With r2SCAN+rVV10, we obtain for Li5Fe3S7 (R3, rhombohedral) a formation energy of -0.98 eV per atom.
When FeO(OH) (Pnma) is measured, the formation enthalpy is -559.3 kJ/mol (goethite (α), 298 K). Calculations on goethite (FeO(OH)) (Pnma) with r2SCAN+rVV10 yield a formation energy of -1.48 eV per atom.
With r²SCAN, we obtain for Ba3Ca2Ti2O9 (R-3m, rhombohedral) a formation energy of -3.24 eV per atom.
Calculations on Nb9Se (C2/m) with r2SCAN+rVV10 yield a formation energy of -0.13 eV per atom.
With r2SCAN+D4, we obtain for LiIr2O3(OH)3 (Cm, monoclinic) a formation energy of -1.08 eV per atom.
With r2SCAN+rVV10, we obtain for Mo3Se4Cl4 (P3m1) a formation energy of -0.97 eV per atom.
Calculations on NaCu4Te3 (P-6m2) with r²SCAN yield a formation energy of -0.26 eV per atom.
Calculations on Ba2InO3Cl (P4/nmm, tetragonal) with r²SCAN yield a formation energy of -2.59 eV per atom.